DFT results

Crystal & Space group & Functional & Volume [Å³/atom] \\
\hline
BSi$_2$Ti$_3$Zr$_3$ & P$\bar{6}$2m & DFT (PBE) & 16.7 \\
F$_9$Ir & R$\bar{3}$ & DFT (PBE) & 29.7 \\